According to HSE06, monoclinic KSO2Cl [#4] has a computed lowest direct bandgap of 4.51 eV and a computed band gap including spin-orbit coupling of 4.41 eV.

At the HSE06 level, orthorhombic K8As2Te [#71] shows a computed lowest direct bandgap of 1.15 eV, a computed band gap including spin-orbit coupling of 1.10 eV and a computed minimum direct band gap with spin-orbit coupling of 1.12 eV.